Within r2SCAN with HSE06 band edges, C replacing O (C_O) in monoclinic Pb4O(BO3)(PO4) (P2_1/c) (Wyckoff site 4e at 0.21, 0.72, 0.16, growth conditions giving the lowest defect formation energy) is found to have a formation energy with Fermi level at valence band top (charge +4) of -2.24 eV and a formation energy with Fermi level at valence band top (charge +3) of -0.44 eV. trigonal Cd2TeSe (P3m1) was studied in r2SCAN+rVV10, where its rms displacement along one axis at 298 K (Cd) equals 0.159 Å, its rms displacement along one axis at 298 K (Te) equals 0.145 Å and its rms displacement along one axis at 298 K (Se) equals 0.134 Å. V on Mo's site in Y2MoO3(SeO3)3 (P-1) (in the growth that favours it most) was studied in r2SCAN with HSE06 band edges, where its formation energy with Fermi level in mid gap equals 0.54 eV. orthorhombic KSrZnF6 (Imma) was studied in r2SCAN shifted to the HSE06 gap, where its direct absorption at 589 nm equals 6.6 per μm. hexagonal AgAuCr2Se4 (P-6m2) was studied in r2SCAN + SOC, where its magnetic anisotropy constant equals -0.28 MJ/m³ and its magnetic anisotropy energy equals -0.16 meV per magnetic atom. hexagonal Mg2IrIn (P6_3/mmc) was studied in r2SCAN, where its quadrupole coupling size (Ir) equals 139 MHz and its highest NQR line (Ir) equals 69.5 MHz. Within r2SCAN with HSE06 band edges, Gd replacing Y (Gd_Y) in rhombohedral Y3InO6 (R-3) (at the chemical potential limit most favorable to the defect) (remark: further charges may be stable) is found to have a formation energy with Fermi level at valence band top (charge 0) of 0.07 eV. orthorhombic TiNb2Ir (Ama2) was studied in r2SCAN, where its field gradient Vzz (Ir) equals 3.39 ×10²¹ V/m², its field gradient's asymmetry (Ir) equals 0.04, its quadrupole coupling size (Ir) equals 66.8 MHz and its highest NQR line (Ir) equals 33.4 MHz. rhombohedral Ra2EuBiO6 (R-3) was studied in r2SCAN, where its sizes of spin moments (with spin-orbit coupling, Eu) equals 5.88 μB. Within r2SCAN, tetragonal Pt2PdAl (P4/mbm) is found to have a field gradient Vzz (Pt) of -6.65 ×10²¹ V/m² and a field gradient's asymmetry (Pt) of 0.76. O replacing F (O_F) in monoclinic Ge3F8 (P2_1/c) (Wyckoff site 4e at 0.02, 0.56, 0.36, growth conditions giving the lowest defect formation energy) was studied in r2SCAN+rVV10 with HSE06 band edges, where its formation energy with Fermi level at valence band top (charge +1) equals -0.22 eV. P-type conduction in rhombohedral magnesium sulphide (R3m) was studied in HSE06 + SOC, where its highest power factor over relaxation time (600 K) equals 38 ×10¹⁰ W/(m K² s). tetragonal ScCo8 (I4/mmm) was studied in r2SCAN + SOC, where its orbital moments (spins along c, Sc) equals -0.009 μB and its orbital moments (spins along a, Sc) equals -0.013 μB. Negative charge carriers (e⁻) in rhombohedral CaIn2As2 (R-3m) was studied in HSE06 + SOC, where its highest power factor over relaxation time (900 K) equals 49 ×10¹⁰ W/(m K² s). Within r2SCAN+rVV10, Sb-121 Mossbauer data on tetragonal Y4SiSb2 (I-42d) is found to have a quadrupole coupling (Sb) of -3.75 mm/s, a field gradient Vzz (Sb) of 8.56 ×10²¹ V/m² and a field gradient's asymmetry (Sb) of 0.84. Within r2SCAN, orthorhombic Y3ReC3 (Cmcm) is found to have a plasma frequency of 1.90 eV, a rms Fermi velocity of 2.85 ×10⁵ m/s, a resistivity times mean free path of 41.6 ×10⁻¹⁶ Ω m², a lowest plasma frequency of 1.84 eV, a highest plasma frequency of 1.97 eV and a resistivity times mean free path along best axis of 38.2 ×10⁻¹⁶ Ω m². orthorhombic NiPt (Cmm2) was studied in r2SCAN + SOC, where its magnetic anisotropy constant equals 0.87 MJ/m³, its magnetic anisotropy energy equals 0.14 meV per magnetic atom, its magnetic anisotropy field equals 4.2 T, its magnetic hardness parameter equals 2.01 and its bound on the energy product equals 53 kJ/m³. tetragonal WFeRu2 (P4/mmm) was studied in r2SCAN + SOC, where its magnetic anisotropy constant equals -0.34 MJ/m³ and its magnetic anisotropy energy equals -0.12 meV per magnetic atom. Within PBE0, a defect pair of F replacing O and a vacant O site (F_O–Va_O) in rhombohedral perovskite lanthanum aluminum oxide is found to have a transition level above valence band (+3/+2) of 3.82 eV and a transition level above valence band (+2/+1) of 4.14 eV. Within r2SCAN + SOC, orthorhombic Ti3CrCo2 (Cmmm) is found to have an orbital moments (spins along c, Cr) of -0.002 μB and an orbital moments (spins along b, Cr) of -0.005 μB. Ti replacing Nb (Ti_Nb) in monoclinic Nb2O2(Se2O5)(SeO3)2 (Pc) (2a site at x = 0.35, y = 0.49, z = 0.89, growth conditions giving the lowest defect formation energy) was studied in r2SCAN with HSE06 band edges, where its formation energy with Fermi level at valence band top (charge +2) equals 0.30 eV and its formation energy with Fermi level at valence band top (charge -1) equals 2.42 eV. Within r2SCAN with HSE06 band edges, Eu on Bi's site in Bi12SiO20 (I23) (in the growth that favours it most) is found to have a formation energy with Fermi level at valence band top (charge 0) of 0.81 eV. Interstitial N (N_i) in monoclinic In3AlN4 (Cm) (atomic chemical potentials pinned by the products of host decomposition) was studied in r2SCAN with HSE06 band edges, where its formation energy with Fermi level at valence band top (charge +3) equals 1.05 eV and its formation energy with Fermi level at valence band top (charge +2) equals 0.68 eV. Substitutional C (C_Si) in open-framework silicon (Si24) (Cmcm) (8f site at (0, 0.03, 0.09), most favorable growth conditions for the defect) was studied in r2SCAN with HSE06 band edges, where its formation energy with Fermi level in mid gap equals 2.17 eV. tetragonal MoPd6Ga (P4/mmm) was studied in r2SCAN + SOC, where its orbital moments (spins along c, Mo) equals -0.012 μB and its orbital moments (spins along a, Mo) equals -0.020 μB. Within r2SCAN, orthorhombic ScHf2CuAu2Zn3 (Amm2) is found to have a quadrupole coupling size (Hf) of 893 MHz and a highest NQR line (Hf) of 191 MHz. Ta replacing Nb (Ta_Nb) in R-niobia (at the chemical potential limit most favorable to the defect) was studied in r2SCAN with HSE06 band edges, where its formation energy with Fermi level in mid gap equals 0.10 eV. a tetragonal ZnGeP2(101)/tetragonal CuAlS2(101) stack, lattice match 2 was studied in r2SCAN+rVV10 with dielectric-dependent hybrid r2SCAN band edges (remark: this method missed its lab check), where its valence offset (film less substrate) equals 0.87 eV and its conduction offset (film less substrate) equals -0.68 eV. Y3Al3Cr2O12 (Ia-3d) (at 600 K) was studied in r2SCAN+U, where its lattice thermal conductivity equals 5.2 W/(m K), its lattice thermal conductivity in 100 nm grains equals 3.6 W/(m K) and its lattice thermal diffusivity equals 1.5 mm²/s. Within r2SCAN+rVV10, a Bi(0001)/Si-terminated RuSi(111) (caesium chloride type) stack is found to have a work of adhesion (at most twice the metal's surface energy) of 0.70 J/m². TiIr (P4/mmm) was studied in r2SCAN, where its field gradient Vzz (Ir) equals 8.14 ×10²¹ V/m² and its field gradient's asymmetry (Ir) equals 0.00. Within r2SCAN+rVV10, orthorhombic MgCd2Se3 (Imm2) is found to have a rms displacement at 298 K (Mg, a) of 0.134 Å, a rms displacement at 298 K (Mg, b) of 0.132 Å, a rms displacement at 298 K (Mg, c) of 0.138 Å, a rms displacement at 298 K (Cd, a) of 0.146 Å, a rms displacement at 298 K (Cd, b) of 0.144 Å and a rms displacement at 298 K (Cd, c) of 0.153 Å.